DFT results

non-crystalline In–Ga–Zn oxide with [In]:[Ga]:[Zn] = 5:1:6, Zn atom (with a share of the trapped electrons; neighbours O at 1.93, 1.95 and 2.40 Å; nearest metal Ga at 2.42 Å; 1.56 Å from the defect) at an O vacancy with one H 2.0 Å away (charge -1; as H on metal; the missing O was bonded to 1 In, 1 Ga and 1 Zn; the metals nearest to the vacant site are Zn at 1.6 Å, Ga at 1.7 Å, In at 2.3 Å, Zn at 3.4 Å and In at 3.4 Å)
functional: HSE06 ΔSCF on r²SCAN geometries
remark: not checked against measurements; a learned potential made the glass; it may ionize in a larger cell; metals trap two of the electrons, and in HSE06 such forms are almost never as stable as charge +1; without the cell's charged background, about 0.2 eV higher per unit of positive charge
ΔBE(Zn 2p) relative to the Zn mean in the defect-free film: -0.30 eV

non-crystalline In–Ga–Zn oxide with [In]:[Ga]:[Zn] = 4:2:3, metal with a share of the trapped electrons at an O vacancy holding one H (charge -1; with two electrons trapped on metals)
functional: HSE06 ΔSCF on r²SCAN geometries
remark: not checked against measurements; a learned potential made the glass; without the cell's charged background, about 0.2 eV higher per unit of positive charge; most sites may ionize in a larger cell; most sites are probably less stable than at charge +1
Zn 2p core-level shift (CLS) averaged over 5 Zn sites and referenced to the mean Zn binding energy in the defect-free film: -0.13 eV
minimum Zn 2p core-level binding-energy shift over 5 Zn sites (relative to the Zn mean in the defect-free film): -0.43 eV
highest zinc 2p binding-energy shift among the 5 sites occupied by zinc, with that element's mean in the defect-free film taken as zero: 0.13 eV

amorphous In-Zn mixed oxide with a molar In-to-Zn ratio of 2:1, random atom, non-defective
functional: r²SCAN ΔSCF
remark: not checked against measurements; a learned potential made the glass
highest of 16 site-resolved zinc 2p binding-energy shifts, with the zinc mean in the defect-free film taken as zero: 0.52 eV
1σ spread of the Zn 2p core-level binding-energy shift over 16 sites: 0.29 eV
Zn 2p XPS binding-energy shift from the element's average in the defect-free film (mean over the 13 sites 4-fold coordinated by O): -0.02 eV
Zn 2p XPS binding-energy shift from the element's average in the defect-free film (mean over the 3 sites 5-fold coordinated by O): -0.17 eV

amorphous In-Zn mixed oxide with a molar In-to-Zn ratio of 1:2, Zn atom (with a share of the trapped electrons; neighbours O at 1.93 and 1.97 Å; nearest metal Zn at 2.47 Å; 1.83 Å from the defect) at an O vacancy (charge 0; the missing O was bonded to 5 Zn; nearest metals Zn at 1.7 Å, Zn at 1.8 Å, Zn at 2.0 Å, Zn at 2.1 Å and Zn at 2.5 Å)
functional: LAK ΔSCF on r²SCAN geometries
remark: not checked against measurements; a learned potential made the glass; it may ionize in a larger cell
ΔBE(Zn 2p) relative to the Zn mean in the defect-free film: 0.08 eV

amorphous InGaZnO4 of low density (5.53 g/cm³), metal atom (of those within 4 Å) whose 1s level changes most at an O vacancy (charge +2)
functional: HSE06 ΔSCF on r²SCAN geometries
remark: not checked against measurements; a learned potential made the glass; without the cell's charged background, about 0.2 eV higher per unit of positive charge; some sites include a lasting rearrangement of the glass
Zn 2p core-level shift (CLS) averaged over 9 Zn sites and referenced to the mean Zn binding energy in the defect-free film: 0.77 eV
minimum Zn 2p core-level binding-energy shift over 9 Zn sites (relative to the Zn mean in the defect-free film): -0.22 eV
highest zinc 2p binding-energy shift among the 9 sites occupied by zinc, with that element's mean in the defect-free film taken as zero: 1.19 eV
Zn 2p XPS binding-energy shift from the element's average in the defect-free film (mean over the 6 sites 3-fold coordinated by O): 0.97 eV

a-HfO₂/a-In₃GaZn₂O₈ stack, Zn atom (bonded to 5 O at 2.02 to 2.29 Å; 2.4 Å from the defect's centre; 0.6 Å into the amorphous In3GaZn2O8 from the interface) at an O vacancy with added H (charge +3; 1.1 Å into the amorphous In3GaZn2O8 from the interface) in a stack
functional: r²SCAN ΔSCF on HSE06 geometries
remark: atoms' shifts narrowly missed their lab check; one small model of the interface; includes a wider rearrangement of the stack; atoms move off their sites; the passivant doesn't stay bonded at the defect
Zn 2p BE shift (reference: mean peak position inside the amorphous In₃GaZn₂O₈, defect absent): 0.93 eV

amorphous In-Zn mixed oxide with a molar In-to-Zn ratio of 1:3, Zn atom (neighbours O at 1.95, 1.99, 2.04 and 2.07 Å; nearest metal Zn at 2.81 Å; 2.44 Å from the defect) at interstitial H (charge +1; as a hydroxyl; nearest metals Zn at 2.4 Å, Zn at 2.4 Å, Zn at 2.5 Å, Zn at 2.5 Å and In at 3.0 Å)
functional: r²SCAN ΔSCF
remark: not checked against measurements; a learned potential made the glass; includes a lasting rearrangement of the glass; without the cell's charged background, about 0.2 eV higher per unit of positive charge
ΔBE(Zn 2p) relative to the Zn mean in the defect-free film: 0.11 eV

non-crystalline In–Ga–Zn oxide with [In]:[Ga]:[Zn] = 1:1:4, nearest metal to an H on metal at an O vacancy holding one H (charge -1; with two electrons trapped on metals)
functional: r²SCAN ΔSCF
remark: not checked against measurements; a learned potential made the glass; without the cell's charged background, about 0.2 eV higher per unit of positive charge; most sites may ionize in a larger cell; some sites include a lasting rearrangement of the glass; most sites are probably less stable than at charge +1
average Zn 2p BE shift for the 3 sites with 2 O and 1 H nearest neighbors (vs. the Zn mean in the defect-free film): 0.36 eV
average Zn 2p BE shift for the 12 sites with 3 O and 1 H nearest neighbors (vs. the Zn mean in the defect-free film): 0.12 eV

aluminum nitride (AlN), Zn_Al–Zr_Al center, charge 0, atom: Zn with 4 N at 2.00 to 2.06 Å, part of the defect
functional: HSE06 ΔSCF on r²SCAN geometries
remark: such values missed their lab check, which had only other elements
Zn 2p binding energy minus that of zinc substituting for aluminum in charge state -1: 0.63 eV

amorphous Ga-Zn mixed oxide with a molar Ga-to-Zn ratio of 1:1, Zn atom (neighbours O at 1.97, 2.03, 2.04, 2.12 and 2.48 Å; nearest metal Ga at 2.87 Å), defect-free quenched configuration #7
functional: LAK ΔSCF on r²SCAN geometries
remark: not checked against measurements; a learned potential made the glass
ΔBE(Zn 2p) relative to the Zn mean in the defect-free film: 0.31 eV

amorphous Ga-Zn mixed oxide with a molar Ga-to-Zn ratio of 2:1, Zn atom (neighbours O at 1.87, 1.98, 1.99 and 2.10 Å; nearest metal Ga at 2.77 Å), defect-free quenched configuration #7
functional: LAK ΔSCF on r²SCAN geometries
remark: not checked against measurements; a learned potential made the glass
ΔBE(Zn 2p) relative to the Zn mean in the defect-free film: 0.47 eV

non-crystalline In–Ga–Zn oxide with [In]:[Ga]:[Zn] = 2:1:1, Zn atom (with a share of the trapped electrons; neighbours O at 1.93, 1.94 and 2.04 Å; nearest metal Zn at 2.83 Å; 1.55 Å from the defect) at an O vacancy (charge 0; the missing O was bonded to 3 In and 1 Zn; nearest metals Zn at 1.5 Å, In at 2.1 Å, In at 2.1 Å, In at 2.6 Å and In at 3.5 Å)
functional: r²SCAN ΔSCF
remark: not checked against measurements; a learned potential made the glass; it may ionize in a larger cell
ΔBE(Zn 2p) relative to the Zn mean in the defect-free film: -0.31 eV

amorphous Ga-Zn oxide (Ga:Zn = 1:2), Zn atom (neighbours O at 1.86, 1.91 and 1.94 Å; nearest metal Zn at 2.76 Å; 2.15 Å from the defect) at an O vacancy (charge +2; the missing O was bonded to 3 Zn; nearest metals Zn at 2.1 Å, Zn at 2.7 Å, Zn at 2.7 Å, Ga at 3.2 Å and Zn at 3.3 Å)
functional: LAK ΔSCF on r²SCAN geometries
remark: not checked against measurements; a learned potential made the glass; includes a lasting rearrangement of the glass; without the cell's charged background, about 0.2 eV higher per unit of positive charge
ΔBE(Zn 2p) relative to the Zn mean in the defect-free film: 0.64 eV

non-crystalline In–Ga–Zn oxide with [In]:[Ga]:[Zn] = 1:3:6, Zn atom (neighbours O at 1.86, 1.95 and 2.05 Å; H at 1.67 Å; nearest metal Zn at 2.72 Å; 1.67 Å from the defect) at interstitial H (charge -1; as H on metal; nearest metals Zn at 1.7 Å, Ga at 1.9 Å, Zn at 2.1 Å, Ga at 2.4 Å and Zn at 2.9 Å)
functional: LAK ΔSCF on r²SCAN geometries
remark: not checked against measurements; a learned potential made the glass; usually not the lowest form at this charge; without the cell's charged background, about 0.2 eV higher per unit of positive charge
ΔBE(Zn 2p) relative to the Zn mean in the defect-free film: -0.13 eV

non-crystalline In–Ga–Zn oxide with [In]:[Ga]:[Zn] = 2:3:1, Zn atom (neighbours O at 1.88, 1.94, 1.97 and 2.07 Å; nearest metal Zn at 2.65 Å; 2.69 Å from the defect) at interstitial H (charge +1; as a hydroxyl; nearest metals Zn at 2.5 Å, In at 2.7 Å, Zn at 2.7 Å, In at 2.8 Å and Ga at 3.1 Å)
functional: LAK ΔSCF on r²SCAN geometries
remark: not checked against measurements; a learned potential made the glass; includes a lasting rearrangement of the glass; without the cell's charged background, about 0.2 eV higher per unit of positive charge
ΔBE(Zn 2p) relative to the Zn mean in the defect-free film: -0.26 eV

amorphous In-Ga-Zn oxide (In:Ga:Zn = 1:2:1), Zn atom (with a share of the trapped electrons; neighbours O at 1.94, 2.09 and 2.33 Å; nearest metal Ga at 2.49 Å; 1.63 Å from the defect) at an O vacancy (charge 0; the missing O was bonded to 2 Ga and 1 Zn; nearest metals Zn at 1.6 Å, Ga at 1.7 Å, Ga at 2.3 Å, Ga at 2.8 Å and Zn at 3.7 Å)
functional: LAK ΔSCF on r²SCAN geometries
remark: not checked against measurements; a learned potential made the glass
ΔBE(Zn 2p) relative to the Zn mean in the defect-free film: -0.16 eV

non-crystalline In–Ga–Zn oxide with [In]:[Ga]:[Zn] = 3:2:1, Zn atom (neighbours O at 1.87, 1.91 and 2.03 Å; nearest metal Zn at 3.13 Å; 2.4 Å from the defect) at interstitial H (charge +1; as a hydroxyl; nearest metals Zn at 2.4 Å, In at 2.6 Å, Zn at 2.8 Å, Ga at 3.2 Å and Ga at 3.4 Å)
functional: LAK ΔSCF on r²SCAN geometries
remark: not checked against measurements; a learned potential made the glass; without the cell's charged background, about 0.2 eV higher per unit of positive charge
ΔBE(Zn 2p) relative to the Zn mean in the defect-free film: 0.66 eV

non-crystalline In–Ga–Zn oxide with [In]:[Ga]:[Zn] = 3:1:1, nearest metal to an H on metal at an O vacancy holding two H (charge 0)
functional: HSE06 ΔSCF on r²SCAN geometries
remark: not checked against measurements; a learned potential made the glass; some sites aren't minima in HSE06; some sites include a lasting rearrangement of the glass
Zn 2p core-level shift (CLS) averaged over 7 Zn sites and referenced to the mean Zn binding energy in the defect-free film: 0.09 eV
minimum Zn 2p core-level binding-energy shift over 7 Zn sites (relative to the Zn mean in the defect-free film): -0.21 eV
highest zinc 2p binding-energy shift among the 7 sites occupied by zinc, with that element's mean in the defect-free film taken as zero: 0.51 eV
1σ spread of the Zn 2p core-level binding-energy shift over 7 sites where that atom is Zn: 0.24 eV

non-crystalline In–Ga–Zn oxide with [In]:[Ga]:[Zn] = 1:4:1, metal atom (of those within 4 Å) whose 1s level changes most at an O vacancy (charge +2)
functional: LAK ΔSCF on r²SCAN geometries
remark: not checked against measurements; a learned potential made the glass; without the cell's charged background, about 0.2 eV higher per unit of positive charge; most sites include a lasting rearrangement of the glass
minimum Zn 2p core-level binding-energy shift over 8 Zn sites (relative to the Zn mean in the defect-free film): -0.18 eV
highest zinc 2p binding-energy shift among the 8 sites occupied by zinc, with that element's mean in the defect-free film taken as zero: 1.04 eV

a-Al₂O₃/a-InGaZnO₄ stack, Zn atom (bonded to 5 O at 1.94 to 2.29 Å; 3.4 Å from the defect's centre; 0.5 Å into the amorphous InGaZnO4 from the interface) at C on O's site with added H (charge +5; 2.7 Å into the amorphous InGaZnO4 from the interface) in a stack
functional: r²SCAN ΔSCF on HSE06 geometries
remark: atoms' shifts narrowly missed their lab check; one small model of the interface; includes a wider rearrangement of the stack; atoms move off their sites
XPS binding-energy shift of Zn 2p from the same atom's defect-free value: 2.00 eV

a-Al₂O₃/a-InGaZn₄O₇ stack, Zn atom (bonded to 3 O at 1.86 to 1.91 Å; 3.0 Å from the defect's centre; 1.6 Å into the amorphous InGaZn4O7 from the interface) at an O vacancy with added S (charge +6; 0.9 Å into the amorphous Al2O3 from the interface) in a stack
functional: r²SCAN ΔSCF on HSE06 geometries
remark: atoms' shifts narrowly missed their lab check; one small model of the interface; includes a wider rearrangement of the stack; an unsure alignment; atoms move off their sites; the passivant doesn't stay bonded at the defect
XPS binding-energy shift of Zn 2p from the same atom's defect-free value: 1.40 eV

silicon (Si), Te_Si–Zn_Si center, charge 0, atom: Zn with 3 Si at 2.32 Å and 1 Te at 2.67 Å, part of the defect
functional: HSE06 ΔSCF on r²SCAN geometries
remark: such values missed their lab check, which had only other elements; one k-point can split like atoms by about 0.3 eV
Zn 2p binding energy minus that of zinc substituting for silicon in charge state -2: 1.05 eV

amorphous Ga-Zn mixed oxide with a molar Ga-to-Zn ratio of 1:5, Zn atom (neighbours O at 1.89, 1.97 and 2.12 Å; H at 1.62 Å; nearest metal Zn at 2.77 Å; 1.62 Å from the defect) at interstitial H (charge -1; as H on metal; nearest metals Zn at 1.6 Å, Zn at 1.8 Å, Zn at 3.0 Å, Zn at 3.0 Å and Zn at 3.2 Å)
functional: HSE06 ΔSCF on r²SCAN geometries
remark: not checked against measurements; a learned potential made the glass; usually not the lowest form at this charge; without the cell's charged background, about 0.2 eV higher per unit of positive charge
ΔBE(Zn 2p) relative to the Zn mean in the defect-free film: -0.01 eV

amorphous SiO2 on amorphous InGaZnO4 (model 2), Zn atom (bonded to 4 O at 1.89 to 2.08 Å and 1 F at 2.18 Å; bonded to the added F; 6.6 Å into the amorphous InGaZnO4 from the interface) at Sn on Ga's site with added F (charge 0; 5.0 Å into the amorphous InGaZnO4 from the interface) in a stack
functional: r²SCAN ΔSCF on HSE06 geometries
remark: atoms' shifts narrowly missed their lab check; one small model of the interface
Zn 2p BE shift (reference: mean peak position inside the amorphous InGaZnO₄, defect absent): -0.20 eV